Calculated properties

| Compound | Space group | Case | Method | Remark | Result | experiment |
|---|---|---|---|---|---|---|
| Mo3S4Se2 | - | tellurium-for-sulfur substitution (TeS) (site 4 of 4) in a sheet, substituted fraction x = 1/12 | DFT-LDA | doubtful | IP 5.9 eV | - |
| CdSnAs2 | R-3m | (11-20) slab, film thickness 4.0 Å | DFT (PBEsol) | - | conduction band minimum below the vacuum level 4.0 eV | CdSnAs2 (I-42d): electron affinity = 4.9 eV |
| TaSiC2 | P63mc | neutral missing carbon atom (VC) (3-fold site), relative to the pure elements, supercell of 32 atoms | DFT (PBE) | doubtful: it includes the strain energy of another functional's geometry | formation energy 1.5 eV | - |
| ordered YSc0.5In0.5N2 | I4/mmm | neutral yttrium self-interstitial (Y_{i}), relative to the pure elements, supercell of 32 atoms | MACE-MPA-0 (machine-learned potential) | - | formation energy 6.4 eV | - |